{"formula": "orthorhombic Sr2CaMoO6", "sg": "Pmmn, #59", "case": "free holes", "xc": "r2SCAN with spin–orbit coupling", "absolute Seebeck coefficient S(T = 300 K) at doping level N = 1e+18 cm⁻³ [uV/K]": 648, "absolute Seebeck coefficient S(T = 300 K) at doping level N = 1e+19 cm⁻³ [uV/K]": 450, "absolute Seebeck coefficient S(T = 300 K) at doping level N = 1e+20 cm⁻³ [uV/K]": 259, "absolute Seebeck coefficient S(T = 300 K) at doping level N = 1e+21 cm⁻³ [uV/K]": 97}
{"formula": "monoclinic silver orthovanadate", "case": "negative charge carriers (e⁻)", "xc": "r2SCAN with spin–orbit coupling", "remark": "The undoped crystal's own electrons and holes change the coefficient by 10 μV/K or more up to 10¹⁸ per cm³ at 900 K, and the second set's often at heavier doping and lower temperature too. Those values hang on the gap, and on giving electrons and holes the same relaxation time. r2SCAN usually makes a gap too narrow. HSE06 gives these bands a gap of 2.03 eV", "absolute Seebeck coefficient S(T = 300 K) at doping level N = 1e+18 cm⁻³ [uV/K]": -605, "absolute Seebeck coefficient S(T = 300 K) at doping level N = 1e+19 cm⁻³ [uV/K]": -407, "absolute Seebeck coefficient S(T = 300 K) at doping level N = 1e+20 cm⁻³ [uV/K]": -212, "absolute Seebeck coefficient S(T = 300 K) at doping level N = 1e+21 cm⁻³ [uV/K]": -55}
{"formula": "orthorhombic NaIO2F2", "sg": "Cmcm, #63", "case": "negative charge carriers (e⁻)", "xc": "r2SCAN with spin–orbit coupling", "absolute Seebeck coefficient S(T = 300 K) at doping level N = 1e+18 cm⁻³ [uV/K]": -702, "absolute Seebeck coefficient S(T = 300 K) at doping level N = 1e+19 cm⁻³ [uV/K]": -504, "absolute Seebeck coefficient S(T = 300 K) at doping level N = 1e+20 cm⁻³ [uV/K]": -305, "absolute Seebeck coefficient S(T = 300 K) at doping level N = 1e+21 cm⁻³ [uV/K]": -114}
{"formula": "tetragonal SrAg2O4", "sg": "I41/a, #88", "case": "negative charge carriers (e⁻)", "xc": "HSE06 with spin–orbit coupling", "absolute Seebeck coefficient S(T = 300 K) at doping level N = 1e+18 cm⁻³ [uV/K]": -626, "absolute Seebeck coefficient S(T = 300 K) at doping level N = 1e+19 cm⁻³ [uV/K]": -428, "absolute Seebeck coefficient S(T = 300 K) at doping level N = 1e+20 cm⁻³ [uV/K]": -232, "absolute Seebeck coefficient S(T = 300 K) at doping level N = 1e+21 cm⁻³ [uV/K]": -74}
{"formula": "malayaite (CaSnSiO5)", "case": "free holes", "xc": "HSE06 with spin–orbit coupling", "absolute Seebeck coefficient S(T = 300 K) at doping level N = 1e+18 cm⁻³ [uV/K]": 695, "absolute Seebeck coefficient S(T = 300 K) at doping level N = 1e+19 cm⁻³ [uV/K]": 496, "absolute Seebeck coefficient S(T = 300 K) at doping level N = 1e+20 cm⁻³ [uV/K]": 299, "absolute Seebeck coefficient S(T = 300 K) at doping level N = 1e+21 cm⁻³ [uV/K]": 111}
{"formula": "double perovskite Sr2ScNbO6", "sg": "P21/c, #14", "case": "negative charge carriers (e⁻)", "xc": "r2SCAN with spin–orbit coupling", "absolute Seebeck coefficient S(T = 300 K) at doping level N = 1e+18 cm⁻³ [uV/K]": -594, "absolute Seebeck coefficient S(T = 300 K) at doping level N = 1e+19 cm⁻³ [uV/K]": -401, "absolute Seebeck coefficient S(T = 300 K) at doping level N = 1e+20 cm⁻³ [uV/K]": -233, "absolute Seebeck coefficient S(T = 300 K) at doping level N = 1e+21 cm⁻³ [uV/K]": -96}
{"formula": "rhombohedral La3Mg2Sb3O14", "sg": "R-3m, #166", "case": "negative charge carriers (e⁻)", "xc": "r2SCAN with spin–orbit coupling", "absolute Seebeck coefficient S(T = 300 K) at doping level N = 1e+18 cm⁻³ [uV/K]": -384, "absolute Seebeck coefficient S(T = 300 K) at doping level N = 1e+19 cm⁻³ [uV/K]": -196, "absolute Seebeck coefficient S(T = 300 K) at doping level N = 1e+20 cm⁻³ [uV/K]": -60}
{"formula": "hexagonal ordered BaAgSb0.5P0.5", "sg": "P-6m2, #187", "case": "negative charge carriers (e⁻)", "xc": "HSE06 with spin–orbit coupling", "absolute Seebeck coefficient S(T = 300 K) at doping level N = 1e+18 cm⁻³ [uV/K]": -508, "absolute Seebeck coefficient S(T = 300 K) at doping level N = 1e+19 cm⁻³ [uV/K]": -313, "absolute Seebeck coefficient S(T = 300 K) at doping level N = 1e+20 cm⁻³ [uV/K]": -140, "absolute Seebeck coefficient S(T = 300 K) at doping level N = 1e+21 cm⁻³ [uV/K]": -58}
{"formula": "hexagonal La3AgGeS7", "sg": "P63, #173", "case": "negative charge carriers (e⁻)", "xc": "HSE06 with spin–orbit coupling", "absolute Seebeck coefficient S(T = 300 K) at doping level N = 1e+18 cm⁻³ [uV/K]": -546, "absolute Seebeck coefficient S(T = 300 K) at doping level N = 1e+19 cm⁻³ [uV/K]": -348, "absolute Seebeck coefficient S(T = 300 K) at doping level N = 1e+20 cm⁻³ [uV/K]": -160, "absolute Seebeck coefficient S(T = 300 K) at doping level N = 1e+21 cm⁻³ [uV/K]": -24}
{"formula": "orthorhombic Ca2SnTe3", "sg": "Immm, #71", "case": "free holes", "xc": "HSE06 with spin–orbit coupling", "absolute Seebeck coefficient S(T = 300 K) at doping level N = 1e+18 cm⁻³ [uV/K]": 589, "absolute Seebeck coefficient S(T = 300 K) at doping level N = 1e+19 cm⁻³ [uV/K]": 393, "absolute Seebeck coefficient S(T = 300 K) at doping level N = 1e+20 cm⁻³ [uV/K]": 212, "absolute Seebeck coefficient S(T = 300 K) at doping level N = 1e+21 cm⁻³ [uV/K]": 39}
{"formula": "rhombohedral Sr3Nb2O8", "sg": "R-3m, #166", "case": "negative charge carriers (e⁻)", "xc": "HSE06 with spin–orbit coupling", "absolute Seebeck coefficient S(T = 300 K) at doping level N = 1e+18 cm⁻³ [uV/K]": -389, "absolute Seebeck coefficient S(T = 300 K) at doping level N = 1e+19 cm⁻³ [uV/K]": -200, "absolute Seebeck coefficient S(T = 300 K) at doping level N = 1e+20 cm⁻³ [uV/K]": -60}
{"formula": "trigonal ordered In0.25Ga0.75N", "sg": "P3m1, #156", "case": "free holes", "xc": "r2SCAN with spin–orbit coupling", "remark": "The undoped crystal's own electrons and holes change the coefficient by 10 μV/K or more up to 10¹⁸ per cm³ at 900 K, and the second set's often at heavier doping and lower temperature too. Those values hang on the gap, and on giving electrons and holes the same relaxation time. r2SCAN usually makes a gap too narrow. HSE06 gives these bands a gap of 1.85 eV", "absolute Seebeck coefficient S(T = 300 K) at doping level N = 1e+18 cm⁻³ [uV/K]": 633, "absolute Seebeck coefficient S(T = 300 K) at doping level N = 1e+19 cm⁻³ [uV/K]": 435, "absolute Seebeck coefficient S(T = 300 K) at doping level N = 1e+20 cm⁻³ [uV/K]": 237, "absolute Seebeck coefficient S(T = 300 K) at doping level N = 1e+21 cm⁻³ [uV/K]": 55}
{"formula": "tetragonal Mg2ZnN2", "sg": "I4/mmm, #139", "case": "free holes", "xc": "HSE06 with spin–orbit coupling", "absolute Seebeck coefficient S(T = 300 K) at doping level N = 1e+18 cm⁻³ [uV/K]": 682, "absolute Seebeck coefficient S(T = 300 K) at doping level N = 1e+19 cm⁻³ [uV/K]": 484, "absolute Seebeck coefficient S(T = 300 K) at doping level N = 1e+20 cm⁻³ [uV/K]": 287, "absolute Seebeck coefficient S(T = 300 K) at doping level N = 1e+21 cm⁻³ [uV/K]": 108}
{"formula": "rhombohedral Sr6CaSn(BO3)6", "sg": "R-3, #148", "case": "negative charge carriers (e⁻)", "xc": "r2SCAN with spin–orbit coupling", "absolute Seebeck coefficient S(T = 300 K) at doping level N = 1e+18 cm⁻³ [uV/K]": -443, "absolute Seebeck coefficient S(T = 300 K) at doping level N = 1e+19 cm⁻³ [uV/K]": -249, "absolute Seebeck coefficient S(T = 300 K) at doping level N = 1e+20 cm⁻³ [uV/K]": -90, "absolute Seebeck coefficient S(T = 300 K) at doping level N = 1e+21 cm⁻³ [uV/K]": -18}
{"formula": "SrTiN2", "sg": "P4/nmm", "case": "electrons", "xc": "r2SCAN with spin–orbit coupling", "remark": "The undoped crystal's own electrons and holes change the coefficient by 10 μV/K or more up to 10¹⁸ per cm³ at 900 K, and the second set's often at heavier doping and lower temperature too. Those values hang on the gap, and on giving electrons and holes the same relaxation time. r2SCAN usually makes a gap too narrow. HSE06 gives these bands a gap of 1.94 eV", "absolute Seebeck coefficient S(T = 300 K) at doping level N = 1e+18 cm⁻³ [uV/K]": -463, "absolute Seebeck coefficient S(T = 300 K) at doping level N = 1e+19 cm⁻³ [uV/K]": -265, "absolute Seebeck coefficient S(T = 300 K) at doping level N = 1e+20 cm⁻³ [uV/K]": -80}
{"formula": "tetragonal Ba4Zr3O10", "sg": "I4/mmm, #139", "case": "negative charge carriers (e⁻)", "xc": "HSE06 with spin–orbit coupling", "absolute Seebeck coefficient S(T = 300 K) at doping level N = 1e+18 cm⁻³ [uV/K]": -469, "absolute Seebeck coefficient S(T = 300 K) at doping level N = 1e+19 cm⁻³ [uV/K]": -273, "absolute Seebeck coefficient S(T = 300 K) at doping level N = 1e+20 cm⁻³ [uV/K]": -103, "absolute Seebeck coefficient S(T = 300 K) at doping level N = 1e+21 cm⁻³ [uV/K]": -42}
{"formula": "Ca2BiO2(AsO4)", "sg": "Cmc21", "case": "electrons", "xc": "HSE06 with spin–orbit coupling", "absolute Seebeck coefficient S(T = 300 K) at doping level N = 1e+18 cm⁻³ [uV/K]": -563, "absolute Seebeck coefficient S(T = 300 K) at doping level N = 1e+19 cm⁻³ [uV/K]": -367, "absolute Seebeck coefficient S(T = 300 K) at doping level N = 1e+20 cm⁻³ [uV/K]": -184, "absolute Seebeck coefficient S(T = 300 K) at doping level N = 1e+21 cm⁻³ [uV/K]": -38}
{"formula": "Zr2TiNi4Sb4", "sg": "I-42m", "case": "holes", "xc": "r2SCAN with spin–orbit coupling", "remark": "The undoped crystal's own electrons and holes change the coefficient by 10 μV/K or more up to 10¹⁸ per cm³ at 600 K and up to 10¹⁹ at 900 K, and the second set's often at heavier doping and lower temperature too. Those values, of which some even have their sign reversed, hang on the gap, and on giving electrons and holes the same relaxation time. HSE06 gives these bands a gap of 0.69 eV", "absolute Seebeck coefficient S(T = 300 K) at doping level N = 1e+18 cm⁻³ [uV/K]": 550, "absolute Seebeck coefficient S(T = 300 K) at doping level N = 1e+19 cm⁻³ [uV/K]": 352, "absolute Seebeck coefficient S(T = 300 K) at doping level N = 1e+20 cm⁻³ [uV/K]": 157, "absolute Seebeck coefficient S(T = 300 K) at doping level N = 1e+21 cm⁻³ [uV/K]": 67}
{"formula": "MgZnSn2As4", "sg": "I-4", "case": "electrons", "xc": "r2SCAN with spin–orbit coupling", "remark": "The undoped crystal's own electrons and holes change the coefficient by 10 μV/K or more up to 10¹⁸ per cm³ at 900 K, and the second set's often at heavier doping and lower temperature too. Those values hang on the gap, and on giving electrons and holes the same relaxation time. r2SCAN usually makes a gap too narrow. HSE06 gives these bands a gap of 0.93 eV", "absolute Seebeck coefficient S(T = 300 K) at doping level N = 1e+18 cm⁻³ [uV/K]": -148, "absolute Seebeck coefficient S(T = 300 K) at doping level N = 1e+19 cm⁻³ [uV/K]": -48, "absolute Seebeck coefficient S(T = 300 K) at doping level N = 1e+20 cm⁻³ [uV/K]": -52}
{"formula": "triclinic RbAu(SO4)2", "sg": "P-1, #2", "case": "negative charge carriers (e⁻)", "xc": "HSE06 with spin–orbit coupling", "remark": "The electrons are so heavy that they may hop rather than move in bands, which the calculation assumes", "absolute Seebeck coefficient S(T = 300 K) at doping level N = 1e+18 cm⁻³ [uV/K]": -797, "absolute Seebeck coefficient S(T = 300 K) at doping level N = 1e+19 cm⁻³ [uV/K]": -599, "absolute Seebeck coefficient S(T = 300 K) at doping level N = 1e+20 cm⁻³ [uV/K]": -400, "absolute Seebeck coefficient S(T = 300 K) at doping level N = 1e+21 cm⁻³ [uV/K]": -200}
{"formula": "hexagonal Y2AgCuO4", "sg": "P-6m2, #187", "case": "free holes", "xc": "r2SCAN with spin–orbit coupling", "absolute Seebeck coefficient S(T = 300 K) at doping level N = 1e+18 cm⁻³ [uV/K]": 758, "absolute Seebeck coefficient S(T = 300 K) at doping level N = 1e+19 cm⁻³ [uV/K]": 559, "absolute Seebeck coefficient S(T = 300 K) at doping level N = 1e+20 cm⁻³ [uV/K]": 360, "absolute Seebeck coefficient S(T = 300 K) at doping level N = 1e+21 cm⁻³ [uV/K]": 161}
{"formula": "SrLaAlO4", "sg": "I4mm", "case": "holes", "xc": "r2SCAN with spin–orbit coupling", "absolute Seebeck coefficient S(T = 300 K) at doping level N = 1e+18 cm⁻³ [uV/K]": 705, "absolute Seebeck coefficient S(T = 300 K) at doping level N = 1e+19 cm⁻³ [uV/K]": 507, "absolute Seebeck coefficient S(T = 300 K) at doping level N = 1e+20 cm⁻³ [uV/K]": 314, "absolute Seebeck coefficient S(T = 300 K) at doping level N = 1e+21 cm⁻³ [uV/K]": 141}
{"formula": "monoclinic KScH2As2O8", "sg": "C2/c, #15", "case": "free holes", "xc": "r2SCAN with spin–orbit coupling", "remark": "The holes are so heavy that they may hop rather than move in bands, which the calculation assumes", "absolute Seebeck coefficient S(T = 300 K) at doping level N = 1e+18 cm⁻³ [uV/K]": 771, "absolute Seebeck coefficient S(T = 300 K) at doping level N = 1e+19 cm⁻³ [uV/K]": 572, "absolute Seebeck coefficient S(T = 300 K) at doping level N = 1e+20 cm⁻³ [uV/K]": 374, "absolute Seebeck coefficient S(T = 300 K) at doping level N = 1e+21 cm⁻³ [uV/K]": 179}
{"formula": "hexagonal LuCuSn", "sg": "P63mc, #186", "case": "negative charge carriers (e⁻)", "xc": "r2SCAN with spin–orbit coupling", "remark": "The undoped crystal's own electrons and holes change the coefficient by 10 μV/K or more up to 10²¹ per cm³ at 300 K, up to 10²¹ at 600 K and up to 10²¹ at 900 K, and the second set's often at heavier doping and lower temperature too. Those values hang on the overlap, and on giving electrons and holes the same relaxation time. r2SCAN can close a real gap. HSE06 gives these bands no gap", "absolute Seebeck coefficient S(T = 300 K) at doping level N = 1e+18 cm⁻³ [uV/K]": -11, "absolute Seebeck coefficient S(T = 300 K) at doping level N = 1e+19 cm⁻³ [uV/K]": -11, "absolute Seebeck coefficient S(T = 300 K) at doping level N = 1e+20 cm⁻³ [uV/K]": -11, "absolute Seebeck coefficient S(T = 300 K) at doping level N = 1e+21 cm⁻³ [uV/K]": -11}
{"formula": "rhombohedral ordered Mg0.5Zn0.5Se", "sg": "R3m, #160", "case": "free holes", "xc": "HSE06 with spin–orbit coupling", "absolute Seebeck coefficient S(T = 300 K) at doping level N = 1e+18 cm⁻³ [uV/K]": 517, "absolute Seebeck coefficient S(T = 300 K) at doping level N = 1e+19 cm⁻³ [uV/K]": 324, "absolute Seebeck coefficient S(T = 300 K) at doping level N = 1e+20 cm⁻³ [uV/K]": 158, "absolute Seebeck coefficient S(T = 300 K) at doping level N = 1e+21 cm⁻³ [uV/K]": 52}
{"formula": "orthorhombic Cu2SiSe3", "sg": "Cmc21, #36", "case": "negative charge carriers (e⁻)", "xc": "HSE06 with spin–orbit coupling", "absolute Seebeck coefficient S(T = 300 K) at doping level N = 1e+18 cm⁻³ [uV/K]": -384, "absolute Seebeck coefficient S(T = 300 K) at doping level N = 1e+19 cm⁻³ [uV/K]": -234, "absolute Seebeck coefficient S(T = 300 K) at doping level N = 1e+20 cm⁻³ [uV/K]": -129, "absolute Seebeck coefficient S(T = 300 K) at doping level N = 1e+21 cm⁻³ [uV/K]": -39}
{"formula": "cubic ordered GaAs0.25P0.75", "sg": "P-43m, #215", "case": "free holes", "xc": "HSE06 with spin–orbit coupling", "absolute Seebeck coefficient S(T = 300 K) at doping level N = 1e+18 cm⁻³ [uV/K]": 471, "absolute Seebeck coefficient S(T = 300 K) at doping level N = 1e+19 cm⁻³ [uV/K]": 279, "absolute Seebeck coefficient S(T = 300 K) at doping level N = 1e+20 cm⁻³ [uV/K]": 125, "absolute Seebeck coefficient S(T = 300 K) at doping level N = 1e+21 cm⁻³ [uV/K]": 42}
{"formula": "monoclinic Ba2LaAg5Se6", "sg": "C2/m, #12", "case": "negative charge carriers (e⁻)", "xc": "HSE06 with spin–orbit coupling", "absolute Seebeck coefficient S(T = 300 K) at doping level N = 1e+18 cm⁻³ [uV/K]": -488, "absolute Seebeck coefficient S(T = 300 K) at doping level N = 1e+19 cm⁻³ [uV/K]": -292, "absolute Seebeck coefficient S(T = 300 K) at doping level N = 1e+20 cm⁻³ [uV/K]": -108, "absolute Seebeck coefficient S(T = 300 K) at doping level N = 1e+21 cm⁻³ [uV/K]": -19}
{"formula": "AgZn3GaS5", "sg": "P1", "case": "electrons", "xc": "HSE06 with spin–orbit coupling", "absolute Seebeck coefficient S(T = 300 K) at doping level N = 1e+18 cm⁻³ [uV/K]": -291, "absolute Seebeck coefficient S(T = 300 K) at doping level N = 1e+19 cm⁻³ [uV/K]": -119, "absolute Seebeck coefficient S(T = 300 K) at doping level N = 1e+20 cm⁻³ [uV/K]": -31}
{"formula": "B1 cadmium monoxide", "case": "free holes", "xc": "r2SCAN with spin–orbit coupling", "remark": "The undoped crystal's own electrons and holes change the coefficient by 10 μV/K or more up to 10¹⁹ per cm³ at 300 K, up to 10²⁰ at 600 K and up to 10²¹ at 900 K, and the second set's often at heavier doping and lower temperature too. Those values, of which some even have their sign reversed, hang on the gap, and on giving electrons and holes the same relaxation time. r2SCAN usually makes a gap too narrow. HSE06 gives these bands a gap of 0.88 eV", "absolute Seebeck coefficient S(T = 300 K) at doping level N = 1e+18 cm⁻³ [uV/K]": -24, "absolute Seebeck coefficient S(T = 300 K) at doping level N = 1e+19 cm⁻³ [uV/K]": 216, "absolute Seebeck coefficient S(T = 300 K) at doping level N = 1e+20 cm⁻³ [uV/K]": 357, "absolute Seebeck coefficient S(T = 300 K) at doping level N = 1e+21 cm⁻³ [uV/K]": 184}
{"formula": "rhombohedral caesium lead fluoride", "case": "free holes", "xc": "HSE06 with spin–orbit coupling", "absolute Seebeck coefficient S(T = 300 K) at doping level N = 1e+18 cm⁻³ [uV/K]": 442, "absolute Seebeck coefficient S(T = 300 K) at doping level N = 1e+19 cm⁻³ [uV/K]": 248, "absolute Seebeck coefficient S(T = 300 K) at doping level N = 1e+20 cm⁻³ [uV/K]": 87, "absolute Seebeck coefficient S(T = 300 K) at doping level N = 1e+21 cm⁻³ [uV/K]": 24}
{"formula": "monoclinic Ba2ZnSbN", "sg": "P21/m, #11", "case": "negative charge carriers (e⁻)", "xc": "HSE06 with spin–orbit coupling", "absolute Seebeck coefficient S(T = 300 K) at doping level N = 1e+18 cm⁻³ [uV/K]": -579, "absolute Seebeck coefficient S(T = 300 K) at doping level N = 1e+19 cm⁻³ [uV/K]": -381, "absolute Seebeck coefficient S(T = 300 K) at doping level N = 1e+20 cm⁻³ [uV/K]": -187, "absolute Seebeck coefficient S(T = 300 K) at doping level N = 1e+21 cm⁻³ [uV/K]": -47}